HSE06 on r2SCAN geometries predicts that a Ga atom (bonded to 4 O and 1 H; to 5 O without the defect; 1.82 Å from the defect) at an O vacancy holding one H (charge +1; as H on metal; the missing O was bonded to 1 In, 1 Ga and 1 Zn; nearest metals Ga at 1.8 Å, Zn at 1.9 Å, In at 2.2 Å, Zn at 3.2 Å and Ga at 3.2 Å) in InGaZnO₄ quenched into the amorphous state at 270 K ps⁻¹ (remark: such values missed their lab check; a learned potential made the glass) has a quadrupole coupling C_Q of ⁷¹Ga of -17.9 MHz.